Simulation summary

Compound; Symmetry; Case; Theory; Result
Ga2AlAs3; I-4m2; -1% isotropic strain within the (001) plane; r2SCAN; "lowest Γ-point phonon frequency excluding acoustic modes (imaginary reported as negative) 75.39 cm^-1; lattice thermal conductivity at room temperature, averaged over x, y and z 37.92 W/mK; phonon thermal conductivity κph in the plane normal to c at room temperature 40.87 W/mK; orientation-averaged phonon thermal conductivity at room temperature for isotopically pure material 38.58 W/mK"
LaScP; I4/mmm; -; r2SCAN; atomic volume 23.7 Å3/atom
Ti6PtPd; Pm-3; -; LDA; N(E) within ~0.2 eV of EF 1.261 states/eV per atom
Y4O; Pm-3m; -; OFR2; N(E) within ~0.2 eV of EF 1.244 states/eV per atom